Simulation summary

Formula & Space group & Case & Functional & Remark & Average outward displacement of the defect's nearest neighbors [Å] & Maximum atomic displacement in the host lattice [Å] \\
\hline
Fe₅Sb₄ & I4/m & neutral vacant Sb site, supercell of 27 atoms & r2SCAN & - & 0.037 & 0.270 \\
In₂GaAs₂Sb & P1 & neutral vacant As site (site 3 of 4), supercell of 36 atoms & r2SCAN & - & -0.252 & 0.847 \\
BaCaMn2O5 & P4/mmm & neutral Ca-on-Mn antisite, 36-atom cell & r2SCAN & not the ground state & 0.183 & 0.216 \\
In₂PBi & I4̄2d & neutral vacant In site, supercell of 32 atoms & r2SCAN & - & -0.318 & 0.640 \\
Rb2CaMgBi2 & P-4m2 & neutral Rb-on-Ca antisite, 24-atom cell & r2SCAN & - & 0.206 & 0.210 \\
InGa₂AlP₄ & Pmm2 & neutral Ga on the Al site, supercell of 32 atoms & PBEsol & - & -0.003 & 0.004 \\
Al₃PSb₂ & P3m1 & neutral vacant Al site (site 2 of 6), supercell of 36 atoms & r2SCAN & - & -0.014 & 0.526 \\
HfZr3NbN5 & I4mm & neutral Hf-on-Zr antisite (site 2 of 3), 50-atom cell & r2SCAN & - & -0.037 & 0.049 \\
Ca2HfPt7P3 & I-4m2 & neutral P-on-Pt antisite (site 1 of 4), 26-atom cell & r2SCAN & - & 0.027 & 0.539 \\
Cs₄CdZnPb₂ & C2/m & neutral vacant Cd site, supercell of 32 atoms & r2SCAN & - & -1.087 & 1.092 \\
aluminate sodalite Cd₄Al₆O₁₂S & - & neutral Al on the Cd site, supercell of 46 atoms & r2SCAN & - & -0.223 & 0.522 \\
TiIrCuAl₆ & P4mm & neutral Ti on the Ir site, supercell of 36 atoms & r2SCAN & - & 0.019 & 0.085 \\
CaPb₄S₅ & Immm & neutral vacant Pb site (site 1 of 2), supercell of 30 atoms & r2SCAN & - & 0.102 & 0.165 \\
MgCdZn2Te4 & I-4 & neutral Cd vacancy, 40-atom cell & r2SCAN & - & -0.204 & 0.212 \\
Ru₄Pt₃ & I4/mmm & neutral Pt on the Ru site (site 2 of 2), supercell of 35 atoms & r2SCAN & - & 0.028 & 0.036 \\
Ge₇S₂SeTe₄ & Cm & neutral vacant S site (site 1 of 2), supercell of 42 atoms & PBEsol & - & -0.171 & 0.573 \\
Pt₂Au₂Cu₃ & P1̄ & neutral Pt on the Au site, supercell of 28 atoms & r2SCAN & - & -0.020 & 0.046 \\
HfNbNiSi₂ & C2/m & neutral vacant Hf site, supercell of 30 atoms & r2SCAN & - & -0.030 & 0.179 \\
RhTaO₄ & P2/c & neutral vacant O site (next to 1 Rh and 2 Ta), supercell of 48 atoms & r2SCAN & - & 0.007 & 0.230 \\
GeSi₅ & P6̄m2 & neutral vacant Si site (site 4 of 5), supercell of 48 atoms & r2SCAN & doubtful: the cell, or its vacuum, may be too small for this result & 0.191 & 0.835 \\
GaAl₅As₃Sb₃ & Pm & neutral As on the Al site (site 3 of 5), supercell of 48 atoms & HSE06 & - & 0.125 & 0.201 \\
Cs₂MgH₄ & I4/mmm & neutral vacant Cs site, supercell of 63 atoms & r2SCAN & - & 0.082 & 0.097 \\
Ba₃Ga₂Si₂ & Immm & neutral vacant Ga site, supercell of 35 atoms & r2SCAN & - & 0.255 & 0.258 \\
La₅Ir₂O₁₂ & C2/m & neutral vacant La site (site 3 of 3), supercell of 38 atoms & r2SCAN & - & 0.247 & 0.412 \\
NaBaHgSb & F4̄3m & neutral vacant Hg site, supercell of 32 atoms & r2SCAN & - & 0.003 & 0.032 \\
Sc₃MoN₄ & P2/c & neutral vacant Sc site (site 2 of 3), supercell of 32 atoms & r2SCAN & - & 0.126 & 0.251 \\
Ga3Al3AsSb5 & P3m1 & neutral Ga-on-Sb antisite (site 1 of 5), 36-atom cell & r2SCAN & - & -0.151 & 0.174 \\
Pb₄SnSe₄Te & Cm & neutral Se on the Pb site (site 3 of 4), supercell of 30 atoms & r2SCAN & - & 0.053 & 0.222 \\
Ru₆IrAg & P4/mmm & neutral vacant Ag site, supercell of 32 atoms & r2SCAN & - & -0.093 & 0.131 \\
NaCaClBr₂ & Cmcm & neutral vacant Br site, supercell of 30 atoms & r2SCAN & - & -0.069 & 0.265 \\
NiZn2Al6 & P31m & neutral Ni-on-Al antisite (4-fold site), 27-atom cell & r2SCAN & - & 0.031 & 0.429 \\
Hf₃Ti₇Ga₃Sb₃ & P6̄2m & neutral Ti on the Sb site, supercell of 32 atoms & r2SCAN & - & -0.060 & 0.139 \\